Calculated properties

A Ga atom (bonded to 1 H at 1.69 Å and 3 O at 1.79 to 1.85 Å; bonded to the added H; 1.0 Å into the amorphous In3GaZn2O8 from the interface) at an O vacancy with added 2 H (charge +2; 0.4 Å into the amorphous In3GaZn2O8 from the interface) in a stack of amorphous HfO2 film on amorphous In3GaZn2O8 was studied in HSE06 (remark: one small model of the interface), where its intrinsic-atomic-orbital (IAO) charge of Ga (ground state) equals 0.88 e.